Calculated properties

the gas-phase dissociation Ti(OMe)⁺ → Ti⁺ + OCH3 was studied in ωB97M-V//ωB97X-D3(BJ) (remark: not checked against measurements; unsure, as CCSD(T) disagrees), where its ΔE_diss(0 K) equals 4.35 eV.

Within rev-vdW-DF2//r2SCAN+rVV10, the etch step HBr(g) → Br (on 1 Ti) + H (on 1 O) (HBr splitting its H-Br bond, starting over Ti and O) on bare anatase TiO2(001) (1.28 nm² cell) (remark: not checked against measurements) is found to have a reaction energy from the separated reactants to the product of -2.02 eV.